Calculated properties

hexagonal ScAuAl in P-62c, no. 190, +1.6% biaxial strain in the (10-10) plane, other dimensions held
functional: DFT-PBEsol
remark: doubtful: the k-mesh, or the interpolation on it, may be too coarse
strain energy per atom: 7.094 meV per atom

tetragonal PbHg4Te5 in I-4m2, no. 119
functional: M05-2X
remark: doubtful
calculated Eg^dir: 2.429 eV

cubic CsMnI3 in Pm-3m, no. 221
functional: GAM
average electron effective mass: 0.24 m0

orthorhombic LuHfNO2 in Imma, no. 74
functional: DFT-r2SCAN
average electron effective mass: 0.43 m0